DFT results

## InAlO3 [R3]
DFT-HSE06 results
computed width of the largest electronic gap close to EF: 4.340 eV
computed energy gap between occupied and unoccupied states: 4.340 eV

## Mg2YPd4Al(11-20) surface [R-3m], 9.0 Å thin film
r2SCAN+D3(BJ) results
DOS near EF (about ±0.2 eV): 0.450 states/eV per atom

## YGaAl6N8 [P-42m], neutral V_Al center (site 2 of 3), relative to the pure elements, supercell of 32 atoms
DFT-r2SCAN results
energy of formation: 8.36 eV

## Ba5Rh2Au [Fmmm], neutral V_Rh center (site 2 of 2), 32-atom supercell
DFT (LDA) results
DOS near EF (about ±0.4 eV): 0.654 states/eV per atom

## MgZnGa2Al2O8 [Imm2], neutral Mg_Ga center, relative to the pure elements, supercell of 28 atoms
DFT-HSE06 results
remark: doubtful: it includes the strain energy of another functional's geometry
energy of formation: 1.38 eV

## Y2Pt2In [P4/mbm], (100) surface, 15.4 Å film
DFT-PBEsol results
E_surf: 1.54 J/m²

## Ga2Al2P3As [P1], neutral Ga-on-P antisite (site 6 of 6), 32-atom cell, from the pure elements
DFT-HSE06 results
remark: doubtful: it includes the strain energy of another functional's geometry
energy of formation: 4.00 eV

## A15 Ti3Au, Si_Au center, site fraction 1/8
PBEsol+DMFT results
largest lasting magnetic moment of any d shell in the paramagnetic regime: 0.205 Bohr magnetons
max. instantaneous d moment: 1.667 Bohr magnetons

## TiSnPt2Se8 [P-1], Nb_Pt center, site fraction 1/4
r2SCAN+rVV10 results
a-axis lattice constant: 3.650 Å
lattice constant b: 6.463 Å
unit cell dimension c: 12.28 Å
mean dopant–neighbour distance over the 6 closest atoms: 2.635 Å
relative change in volume per atom: 2.294 %

## ZrAgAl(001) surface [Cmcm], 10.8 Å thin film
DFT-r2SCAN results
average nearest-neighbor distance ⟨dNN⟩: 2.720 Å
height difference between the highest and lowest nuclei in the film: 8.986 Å
min. internuclear distance: 2.573 Å

## Li2Ba2SbBi(11-20) surface [P-6m2], 12.3 Å thin film
DFT (LDA) results
remark: doubtful: it includes the strain energy of another functional's geometry
E_surf: 0.71 J/m²

## UNi4Zn [F-43m], neutral V_Zn center, 24-atom supercell
DFT-PBEsol results
DOS near EF (about ±0.4 eV): 1.344 states/eV per atom

## La2NiS(001) surface [Cmcm], 6.2 Å thin film
HISS results
remark: doubtful: it includes the strain energy of another functional's geometry
E_surf: 1.01 J/m²

## Ti2PtNiSi2 [R3m], neutral V_Si center (4-fold site), relative to the pure elements, supercell of 24 atoms
WC results
remark: doubtful: it includes the strain energy of another functional's geometry
energy of formation: 4.14 eV

## Ca4MgSn3 [C2/c], neutral V_Mg center, 32-atom supercell
DFT-PBEsol results
average displacement of first-nearest-neighbor atoms away from the defect site: -0.039 Å
maximum host-atom displacement: 0.196 Å

## BaMnRhP2 [I-4m2]
MACE-MPA-0 (machine-learned potential) results
formation enthalpy: -0.89 eV per atom